Within r²SCAN+rVV10, acetic acid adsorbed on Si(110), with one H on each top Si atom (coverage 0.80 per nm², reacted: C2H5O2 (with H from the surface, on Si)) (remark: not checked against measurements; other products may be lower) is found to have a reactive chemisorption energy, gas-phase reference (negative = exothermic) of -1.05 eV.

Within HSE06-D3//r²SCAN+rVV10, AlMe2Cl adsorbed on bare β-Ga2O3(010) (coverage 0.73 per nm², reacted: split into AlCH3Cl (on Ga and O) and CH3 (on Ga), 1 Al-C bond opened) (remark: not checked against measurements; counts from the monomer, though the vapour can be largely dimers; the surface is metastable, as it has a lower form; other products may be lower) is found to have a reactive chemisorption energy, gas-phase reference (negative = exothermic) of -5.19 eV.

Within RPBE-D3//r²SCAN+rVV10, Hf(OiPr)4 adsorbed on α-cristobalite SiO2(101) with 4.9 single silanols per nm² (coverage 0.61 per nm², reacted: HfC12H29O4 (with H from the surface, on O)) (remark: the same calculation in r2SCAN+rVV10 missed its lab check; counts from the monomer, though the vapour can be largely dimers; other products may be lower) is found to have a reactive chemisorption energy, gas-phase reference (negative = exothermic) of -1.82 eV.

HBr on clean Ru(0001) (coverage 0.99 per nm², reacted: split into Br (on Ru) and H (on Ru), 1 Br-H bond opened) was studied in r²SCAN+rVV10 (remark: this method missed its lab check; other products may be lower), where its reactive chemisorption energy, gas-phase reference (negative = exothermic) equals -2.94 eV.

Al(NMe2)3 adsorbed on amorphous HfO2 with 6.7 OH per nm² (coverage 0.84 per nm², reacted: AlC6H19N3 (with H from the surface, on Hf and O)) was studied in r²SCAN+rVV10 (remark: not checked against measurements; one small patch, and a learned potential made the glass; counts from the monomer, though the vapour can be largely dimers; other products may be lower), where its reactive chemisorption energy, gas-phase reference (negative = exothermic) equals -2.99 eV.

Within rev-vdW-DF2//r²SCAN+rVV10, C2H2 adsorbed on amorphous Al2O3 with 7.2 OH per nm² (coverage 0.90 per nm², reacted: C2H3O (with OH from the surface, on Al)) (remark: not checked against measurements; one small patch, and a learned potential made the glass; the surface is metastable, as it has a lower form; other products may be lower) is found to have a reactive chemisorption energy, gas-phase reference (negative = exothermic) of -0.72 eV.

2,2,6,6-tetramethyl-3,5-heptanedione (enol) adsorbed on hydroxylated monoclinic ZrO2(-111), with 4.5 bridging OH per nm² (coverage 0.56 per nm², reacted: split into C11H19O2 (on Zr) and H (on O), 1 O-H bond opened) was studied in rev-vdW-DF2//r²SCAN+rVV10 (remark: not checked against measurements; other products may be lower), where its reactive chemisorption energy, gas-phase reference (negative = exothermic) equals -1.59 eV.

O2 adsorbed on bare Ge(100), with buckled dimers (p(2×2)) (coverage 0.78 per nm², reacted: split into 2 × O (on Ge), 1 O-O bond opened) was studied in ωB97M-V//r²SCAN+rVV10 (remark: the same calculation in r2SCAN+rVV10 missed its lab check; other products may be lower), where its reactive chemisorption energy, gas-phase reference (negative = exothermic) equals -5.52 eV.

SOCl2 on clean Ir(111) (coverage 0.98 per nm², reacted: split into SO (on Ir) and 2 × Cl (on Ir), 2 S-Cl bonds opened) was studied in rev-vdW-DF2 (remark: the same calculation in r2SCAN+rVV10 missed its lab check), where its reactive chemisorption energy, gas-phase reference (negative = exothermic) equals -4.32 eV.

Within optB88-vdW, octafluorocyclobutane adsorbed on bare C54-TiSi2(001) (coverage 0.64 per nm², reacted: split into F (on Ti), C4F5 (on Ti) and 2 × F (on Si and Ti), 3 C-F bonds opened) (remark: not checked against measurements; the thin slab distorts; the surface is metastable, as it has a lower form; other products may be lower) is found to have a reactive chemisorption energy, gas-phase reference (negative = exothermic) of -6.62 eV.

SiH2Cl2 on the fluorinated rutile TiO2(110) surface carrying 5.2 terminal and 5.2 bridging F atoms per nm² (coverage 0.87 per nm², reacted: split into SiHF2Cl (with F2 from the surface, unbound) and HCl (unbound), 1 Si-H and 1 Si-Cl bonds opened and 1 Cl-H bond formed) was studied in RPBE-D3//r²SCAN+rVV10 (remark: not checked against measurements; electrons probably enter the slab's conduction band, so it's sensitive to the cell and method; depends on the slab's thickness; the surface is metastable, as it has a lower form; other products may be lower), where its reactive chemisorption energy, gas-phase reference (negative = exothermic) equals -1.87 eV.

InCl3 on the bare CoSi2(111) surface, terminated by a complete Si-Co-Si trilayer (coverage 0.91 per nm², reacted: split into InCl2 (on Co and Si) and Cl (on Co and Si), 1 In-Cl bond opened) was studied in r²SCAN+rVV10 (remark: not checked against measurements; counts from the monomer, though the vapour can be largely dimers; other products may be lower), where its reactive chemisorption energy, gas-phase reference (negative = exothermic) equals -2.90 eV.